First-principles data

Crystal  Case  Method  Remark  Result
aminated monoclinic HfO2(001) with 3.8 bridging NH2 and 3.8 bridging OH per nm²  band of the symmetric Si-C stretch of CH3 bonded to Si (one mode per cell) at the reacting site after the step N-H* + SiMe3(NMe2) → N-SiMe3* + HNMe2, simulation cell of 1.1 nm²  GGA-PBEsol  not checked against measurements; the product may have lower forms  integrated IR absorption intensity per cell, polarised along the surface normal 0.0 km/mol
α-cristobalite SiO2(101) slab bearing 4.9 single silanols (≡Si-OH) per square nanometer of surface  band of the O-H stretch of weakly hydrogen-bonded OH bonded to Si (the higher in wavenumber of 2 such; 2 modes per cell) at the reacting site before the step O-H* + SiMe3(OEt) → O-SiMe2(OEt)* + CH4, simulation cell of 1.6 nm²  GGA-PBEsol  not checked against measurements; rough, from few k-points  integrated IR absorption intensity per cell, summed over both in-plane polarisations 790 km/mol
β-Si3N4(0001) (NH2: 6.0 nm⁻², NH: 6.0 nm⁻²)  band of the bend of CH bonded to two C and Ru (mixed with the C-C stretch of CH2 bonded to two C; the 7th highest in wavenumber of 7 such; 3 modes per cell) at the reacting site after the step Ru(chd)(CO)3 → Ru(chd)(CO)2* + CO (chd = 1,3-cyclohexadiene), simulation cell of 1.5 nm²  r2SCAN+rVV10  not checked against measurements; the product may have lower forms  integrated IR absorption intensity per cell, polarised along the surface normal 4.5 km/mol
bare Ru(0001)  band of the antisymmetric C-H stretch of CH3 bonded to Si (3 modes per cell) at the reacting site after the step SiMe3* → SiMe2* + Me* (earlier: SiMe3(NMe2) dissociates at its bond to NMe2), 1.0 nm² cell  r2SCAN+rVV10  not checked against measurements; the product may have lower forms  integrated IR absorption intensity per cell, polarised along the surface normal 1.9 km/mol
bare amorphous-InGaZnO4 surface  band of the rock of CH3 bonded to Al (mixed with the rock of CH3 bonded to Ga; the highest in wavenumber of 4 such; one mode per cell) at the reacting site before the step AlMe2* → AlMe* + Me* (earlier: AlMe3 monomer dissociates at its bond to Me), simulation cell of 1.2 nm²  rev-vdW-DF2  not checked against measurements; one small patch, and a learned potential made the glass  integrated IR absorption intensity per cell, polarised along the surface normal 8.3 km/mol
Si(111) with a full monolayer of OH groups in on-top sites  band of the antisymmetric C-H stretch of CH3 bonded to Si (6 modes per cell) at the reacting site after the step O-H* + SiMe3(NMe2) → O-SiMe3* + HNMe2, simulation cell of 1.2 nm²  r2SCAN+rVV10  not checked against measurements; an idealized termination; the product may have lower forms  integrated IR absorption intensity per cell, polarised along the surface normal 15 km/mol
fluorinated α-Al2O3(1-102), with 8.2 terminal F and 8.2 bridging F per nm²  band of the skeletal bend at Al bonded to three F and three O (mixed with the motion of the slab's own bonds; Al-F stretch of F bonded to three Al; 2 modes per cell), 1.2 nm² cell  rev-vdW-DF2  not checked against measurements; less sure, as it couples to atoms that were held  integrated IR absorption intensity per cell, polarised along the surface normal 0.3 km/mol
Mo(110)-(2×1)-O with O in threefold hollows at half-monolayer coverage  band of the torsion of CH3 bonded to N (one mode per cell) at the reacting site after the step SiMe3(NMe2) → SiMe3* + NMe2*, simulation cell of 1.1 nm²  rev-vdW-DF2  not checked against measurements; the product may have lower forms  integrated IR absorption intensity per cell, polarised along the surface normal 0.1 km/mol